DFT results

compound, symmetry, case, method, result
Mg6SSe2Te3, Pm, ε_biax = -2.4% in the (100) plane, HSE06, calculated band-gap energy 2.69 eV
ordered GeS0.5Te0.5, Cm, "+1% biaxial strain in (001), no Poisson relaxation", PBEsol, ⟨d_NN⟩ 2.590 angstrom; minimum first-shell distance around Te 2.798 angstrom; longest Te–neighbour distance in the first coordination sphere 3.159 angstrom